crystal; symmetry; method; lattice constant a [Å]; lattice constant b [Å]; lattice constant c [Å]
In7NP6; Cm; r2SCAN meta-GGA; 7.085; 4.091; 23.55